VAgGa (P4/nmm), W replacing vanadium, substitution level 1/8
functional: r2SCAN
average DOS within approximately ±0.4 eV of the Fermi level: 0.448 states/eV per atom

NiAgCu₂ (P4/mmm), neutral antisite Ni on the Cu sublattice, 32-atom supercell
functional: r2SCAN
average DOS within approximately ±0.4 eV of the Fermi level: 0.725 states/eV per atom

Mg₄Sc₅Au (P4/mmm), Mn replacing Mg (8-fold site), substitution level 1/16
functional: HSE06
average DOS within approximately ±0.4 eV of the Fermi level: 0.597 states/eV per atom

Co₃PtAl₄ (P4/mmm)
functional: r2SCAN+SOC
average DOS within approximately ±0.4 eV of the Fermi level: 0.454 states/eV per atom

W₇MoN₈ (P2), neutral W vacancy defect (site 3 of 4), 32-atom supercell
functional: optB88-vdW
average DOS within approximately ±0.4 eV of the Fermi level: 0.447 states/eV per atom

A15 V₃Ir
functional: LDA
average DOS within approximately ±0.4 eV of the Fermi level: 0.865 states/eV per atom

NbFeCo₄ (F4̄3m), neutral antisite Nb on the Fe sublattice, 24-atom supercell
functional: PBEsol
average DOS within approximately ±0.4 eV of the Fermi level: 1.364 states/eV per atom
spin polarization near the Fermi level: -39.86 %
total spin magnetic moment of the cell: 18.37 μB
largest on-site spin moment: 2.512 μB

La2InGe2 (P4/mbm), Zr substituting for La, 12.5% Zr
functional: PBEsol
average DOS within approximately ±0.4 eV of the Fermi level: 0.472 states/eV per atom

Ti₂GaN MAX phase, In replacing Ga, substitution level 1/8
functional: HSE06
average DOS within approximately ±0.4 eV of the Fermi level: 0.313 states/eV per atom

WMo3 (P2/m), neutral N interstitial, 32-atom cell
functional: r2SCAN+SOC
average DOS within approximately ±0.4 eV of the Fermi level: 0.588 states/eV per atom

Nb2CP (P63/mmc), neutral C vacancy, 32-atom cell
functional: PBEsol
average DOS within approximately ±0.4 eV of the Fermi level: 0.324 states/eV per atom

V3W3N4 (P4mm)
functional: r2SCAN
average DOS within approximately ±0.4 eV of the Fermi level: 0.470 states/eV per atom

Y₃ZrRh₄ (P4/mmm), Hf replacing Y (14-fold site), substitution level 1/12
functional: HSE06
average DOS within approximately ±0.4 eV of the Fermi level: 0.459 states/eV per atom

Ba3Pt7Cu2 (R-3m)
functional: WC
average DOS within approximately ±0.4 eV of the Fermi level: 0.448 states/eV per atom

BaZn₂GeSi (I4mm), Sr replacing Ba, substitution level 1/5
functional: WC
average DOS within approximately ±0.4 eV of the Fermi level: 0.196 states/eV per atom

La₃Co₂Ni₄ (C2/m), Ba replacing La (site 2 of 2), substitution level 1/9
functional: HSE06
remark: doubtful: the cell isn't fully relaxed
average DOS within approximately ±0.4 eV of the Fermi level: 0.420 states/eV per atom